Crystal	Case	Theory	Result
gaseous LaMeCl2⁺	doublet, cation of: dichloro(methyl)lanthanum	ωB97X-D3(BJ)	La-C internuclear distance 3.335 Å; distance from central La to ligand Cl 2.498 Å; narrowest C–La–Cl angle 96 °; maximum C–La–Cl valence angle 99 °; bond angle ∠(Cl–La–Cl) 110 °
gaseous LaMe⁻	doublet, anion of: methyllanthanum	ωB97X-D3(BJ)	La-C internuclear distance 2.501 Å
gaseous LaPhCl2	-	PBE0-D3(BJ)	La-C internuclear separation (center-ligand) 2.398 Å; La-Cl internuclear separation (center-ligand) 2.592 Å; q(La) of the central atom, IAO 1.15 e; QTAIM atomic charge q(La) at the central atom 2.03 e
gaseous LaMe2⁻	singlet, anion of: dimethyllanthanum	ωB97X-D3(BJ)	distance from central La to ligand C 2.531 Å; bond angle ∠(C–La–C) 113 °